DFT results

bare Cu(111) surface, Si atom (bonded to 3 O and C) of intact adsorbed (3-aminopropyl)triethoxysilane, coverage 0.67 per nm² | r2SCAN on r2SCAN+rVV10 geometries (remark: the hole is probably overscreened in this small cell) | Bader charge of Si with the core hole (hole charge included): 2.94 e | increase in the adsorbate's Bader electron population with the core hole (an overestimate of the charge transfer): 0.28
TiN(100) (clean surface), Si atom (in C2H6ClSi; bonded to 2 C and Cl, and to Ti of the surface) of reacted SiMe2Cl2 (split into C2H6ClSi (on Ti) and Cl (on Ti)), coverage 0.86 per nm² | r2SCAN on r2SCAN+rVV10 geometries (remark: other products may be lower) | ground-state q$_{Bader}$(Si): 1.65 e | Bader charge of Si with the core hole (hole charge included): 1.05 e | increase in the adsorbate's Bader electron population with the core hole (an overestimate of the charge transfer): 0.69
4H-SiC in P63mc, Se on C's site, 4H polytype, charge 0, on the C site with 4 Si at 1.88 to 1.90 Å | r2SCAN | Si Bader charge averaged over 3 atoms located 2.2 Å from the center of the defect: 2.68 e | net Bader charge of one silicon atom located 2.5 Å from the centre of the defect: 1.98 e | C Bader charge averaged over 3 atoms located 3.0 Å from the center of the defect: -2.79 e | C Bader charge averaged over 5 atoms located 3.1 Å from the center of the defect: -2.74 e | C Bader charge averaged over 4 atoms located 3.2 Å from the center of the defect: -2.74 e
bare β-Si3N4(0001), Si atom (in H6NSi3; bonded to 2 H and N, and to N of the surface; Si-N 1.76 Å, Si-surface N 1.78 Å; one of 2 alike) of reacted trisilylamine (split into H6NSi3 (on N and Si) and 3 × H (on Si)), coverage 0.67 per nm² | r2SCAN on r2SCAN+rVV10 geometries (remark: the surface is metastable, as it has a lower form; other products may be lower) | ground-state q$_{Bader}$(Si): 2.84 e | Bader charge of Si with the core hole (hole charge included): 2.37 e | increase in the adsorbate's Bader electron population with the core hole (an overestimate of the charge transfer): 0.44 | CLS_max − CLS_min for Si 2p3/2 over like atoms (initial state): 0.07 eV